* BiFeSr2O6 [P4/mmm, No. 123], lattice parameters set to Sr2FeNbO6 values: PBEsol computed energy band gap 0.00 eV
* double perovskite AgK2SbCl6, P = 2 GPa: HSE03 computed energy band gap 1.70 eV
* CdI2 [P42/nmc, No. 137]: r2SCAN+D4 computed energy band gap 2.62 eV; vs measured: CdI2 (phase not stated): band gap = 3.1 eV (bulk)
* ordered Sn0.25Ge0.75Se [R3m, No. 160]: PBEsol computed energy band gap 0.00 eV